cubic molybdenum in Im-3m, no. 229, unsupported 2.9-nm-thick nanosheet with (110) faces, made, 13 atomic layers, with 7.1 F atoms/nm² adsorbed in an ordered layer on the top face; RPBE on rescaled r2SCAN geometries (remark: this method missed its lab check on elements' work functions); average work function of the top and bottom surfaces: 4.70 eV
zircon (ZrSiO₄), Mn interstitial migration, path: the lowest for long-range travel along one line, charge 0; HSE06 (remark: the supercell may bias an open shell's anisotropy; an unconfirmed saddle; not checked against measurements); ∂Em/∂ε_biax in the (001) plane, tensile strain positive: 35 meV/%; min. dE_m/dε over orientations (uniaxial stress ∥ [100], tensile ε > 0): 6 meV/%; (∂Em/∂ε)_max over orientations, uniaxial stress along [100], tension positive: 28 meV/%
interstitial hydrogen in amorphous indium tin oxide (In:Sn = 9:1), 153-atom sample no. 4; HSE06 (relaxed in HSE06) + transition-state theory with r2SCAN prefactors (remark: a learned potential made the glass; the activation energy is too high, to judge by measurements on In-Ga-Zn oxides); activation energy of the defect diffusion coefficient, charge +1, 100–400 °C: 0.97 eV; log10 of the pre-exponential factor of the diffusion coefficient in cm²/s, q = +1, from 100 to 400 °C: -2.4
gas-phase silylation Cu(dmap)2 + SiHCl3 → Cu(SiCl3)(dmap) + Hdmap, Hdmap: 1-dimethylamino-2-propanol, dmap: 1-dimethylamino-2-propoxide; ωB97M-V//ωB97X-D3(BJ) (remark: not checked against measurements); doublet-path TS enthalpy at 298 K, elementary step 2 of 2, from separated reactants: 21.6 kJ/mol
rock salt GaN with Be on 12.5% of the cation sites and Ti on 12.5% of the cation sites, stress-free, one quasi-random Ga36Be6Ti6N48 cell; r2SCAN+rVV10; effective number of nearest neighbors of Ga: 5.8; mean Ga bond length: 2.092 Å; effective number of nearest neighbors of Ti: 5.0; mean Ti bond length: 2.035 Å; effective number of nearest neighbors of Be: 3.0; mean Be bond length: 1.721 Å
F on O's site in amorphous In-Ga-Zn oxide (In:Ga:Zn = 1:3:2), at an O site originally bonded to Ga at 1.87 Å, Ga at 1.87 Å, Ga at 1.88 Å; DD-PBE0 (remark: a learned potential made the glass; not checked against measurements; one site in one model; one of its charges may have a lower form); (1+/1−) transition level below the conduction band: -0.25 eV
H_i near the Si₃N₄/GaN(1-100) interface, 5.8 Å into the GaN from interface 2, bonded to 1 Ga + 1 N at charge +1, bonded to 3 Ga at charge -1; HISS (remark: one site in one model; a metastable level in HSE06; the H stays a proton, with its electrons on the stack's own atoms; the same calculation in HSE06 missed its lab check); thermodynamic charge-state transition energy (+1/0) from the valence band top of GaN: 4.00 eV; thermodynamic charge-state transition energy (0/-1) from the valence band top of GaN: 2.52 eV
Ga–N bond scission in GaCl₂(H₂O)-NH₂, a molecular model of GaN, via acidic hydrolysis with H₃O⁺ in water, 3 further explicit waters, etchant at 1 mol/L, hydrolysis; LC-ωPBE-D3(BJ)/SMD//B3LYP-D4 (remark: this method missed its lab check; includes the metal's uptake of water; the metal may hold too few waters); G(reactant complex) − G(separated reactants) at 25 °C: 22.7 kJ/mol
Cu_5 cluster on Si(111):H with each top-layer Si atom bonded to one H, lowest form found, unreacted with the surface; GGA-PBEsol (remark: the same calculation in r2SCAN+rVV10 missed its lab check; includes a change of depth between the clusters; a larger cell may hold a lower, longer shape; rests on an intact structure that is metastable against reacting with the surface); reaction energy for dissociation into adsorbed fragments of 3 and 2 atoms: 1.71 eV
amorphous In-Ga-Zn oxide (In:Ga:Zn = 3:2:1), O atom (bonded to 3 In and 1 Ga at 1.92 to 2.37 Å), defect-free, quenched sample 3; r2SCAN with semicore states (remark: such values missed their lab check; a learned potential made the glass; the sign means little, as η is near 1); ¹⁷O quadrupolar coupling constant C_Q: -1.93 MHz
the aqueous cleavage of the Zn-Te bond of Zn(OH)(H2O)2-TeH (a cluster model of ZnTe) by HBr, 3 further explicit waters, etchant at 1 mol/L, its parts already together, a path on which the metal first binds the new group; LC-ωPBE-D3(BJ)/SMD//B3LYP-D4 (remark: this method missed its lab check; the metal has fewer neighbors than in many solids, so may react far more easily than its film; the metal may hold too few waters; ωB97M-V's barriers on metals are below measured ones); Gibbs energy of activation at 25 °C taken as the largest increase from the reactants or any preceding minimum: 50.4 kJ/mol; log10(k_Eyring/s⁻¹) per bond at 25 °C with 1 mol/L pre-associated etchant: 4.0
hydroxylated (-111)-oriented monoclinic HfO₂ surface with 2.3 × 10¹⁴ terminal and 2.3 × 10¹⁴ bridging OH per cm², band of the Hf-O stretch of O bonded to Hf and Si (mixed with the antisymmetric Hf-O stretch of O bonded to three Hf and Si; Si-O stretch of O bonded to three Hf and Si; one mode per cell) at the reacting site after the step O-H* + Si(nPr)Cl3 → O-Si(nPr)Cl2* + HCl, 1.3 nm² cell; GGA-PBEsol (remark: not checked against measurements; the product may have lower forms); IR intensity per cell from the dynamic dipole normal to the surface: 5.2 km/mol